Calculated properties

La2Zr2O7 (Fd-3m), Zn substituting for Zr, 1 in 8
functional: DFT-PBEsol
M$_{tot}$ per cell: 2 μB
largest local magnetic moment (spin contribution): 0.251 μB

MgAu$_{8}$Ga$_{2}$ (P$\bar{1}$, #2), neutral Mg-on-Ga antisite, 33-atom cell
functional: DFT-r2SCAN
mean radial shift ⟨Δr⟩ of the defect's first neighbours (negative if inward): 0.025 Å
largest displacement magnitude among host-lattice atoms: 0.178 Å

BaSr$_{2}$Mg$_{3}$O$_{6}$ (C2, #5)
functional: WC
electron band mass: 0.38 m0

VIr$_{2}$ (001) (I4$_{1}$/amd, #141), 17.3 Å film
functional: DFT (LDA)
N(E) within ~0.2 eV of E$_{F}$: 1.110 states/eV per atom
largest local magnetic moment (spin contribution): 0.000 μB

IrAl3 (P63/mmc)
functional: DFT-HSE06
N(E) within ~0.2 eV of E$_{F}$: 0.184 states/eV per atom

Fe$_{2}$AgAl$_{3}$ (P4/mmm, #123)
functional: DFT-PBEsol
unit-cell parameter a: 2.859 Å
unit-cell edge length c: 9.492 Å
density: 6.433 g/cm3
avg. NN distance r$_{NN}$: 2.502 Å
minimum atomic pair distance r$_{min}$: 2.429 Å

Pt$_{2}$NiCu$_{3}$ (C2/m, #12), Fe at the Pt position, 1 in 12
functional: WC
largest local magnetic moment (spin contribution): 3.045 μB

Mo$_{3}$WAu$_{8}$ (Imm2, #44)
functional: WC
remark: doubtful: it includes the strain energy of another functional's geometry
energy relative to the composition-weighted average of MoAu$_{2}$ and WAu$_{2}$ in their Cmcm forms: -1.195 meV/atom

Cu2CoSnS4 (I-42m), Mn substituting for Cu, 1 in 8
functional: DFT-r2SCAN
remark: doubtful: the moment doesn't fit the electron count, so bands are partly filled on this k-mesh
M$_{tot}$ per cell: 4.879 μB
largest local magnetic moment (spin contribution): 4.279 μB

ZrCoNiZn (F$\bar{4}$3m, #216)
functional: DFT-r2SCAN
N(E) within ~0.4 eV of E$_{F}$: 0.706 states/eV per atom

MnFe$_{4}$Ni$_{15}$ (P4/mmm, #123), Cu at the Fe position (site 2 of 2), 25% Cu
functional: WC
N(E) within ~0.4 eV of E$_{F}$: 0.877 states/eV per atom
spin polarisation in the vicinity of the Fermi level: -45.05 %
M$_{tot}$ per cell: 21.03 μB
largest local magnetic moment (spin contribution): 3.201 μB

InAl2P2Sb (P3m1), (11-20) surface, 8.1 Å film
functional: DFT-HSE06
remark: doubtful: it includes the strain energy of another functional's geometry
surface formation energy: 0.5 J/m2

HfTi7Zn4N4 (P-3m1), middle pair
functional: r2SCAN+SOC
N(E) within ~0.4 eV of E$_{F}$: 0.471 states/eV per atom

Hg13Bi2Se9Te6 (Cm), middle pair
functional: DFT-r2SCAN
remark: doubtful
E$_{int}$ of the pair (< 0 for attraction): 0.198 eV

BaPdAg (P$\bar{6}$m2, #187), Pt at the Ag position, 1 in 12
functional: BEEF-vdW
remark: doubtful: it includes the strain energy of another functional's geometry
substitution energy E$_{sub}$: -0.7 eV

Pd2Ni6N (Fm-3m), (111) surface, 16.9 Å film
functional: DFT-r2SCAN
surface formation energy: 1.9 J/m2